Within r²SCAN+rVV10, RbNbMoO₄ [Pm, No. 6] (no spin) is found to have a density ρ of 5.56 g/cm^3 and an atomization energy per atom of 5.96 eV per atom.
Within PBE, NaInTe₂ [I4/mcm, No. 140] is found to have a density ρ of 5.06 g/cm^3, a ΔE vs. competing phases of 16 meV per atom and an atomization energy per atom of 2.64 eV per atom.
Within PBE, GaBN₂ [I4̄2d, No. 122] is found to have a density ρ of 5.34 g/cm^3, a ΔE vs. competing phases of 238 meV per atom and an atomization energy per atom of 5.47 eV per atom.
LiCrO(AsO4) [Pc] was studied in r²SCAN+U, where its density ρ equals 3.85 g/cm^3.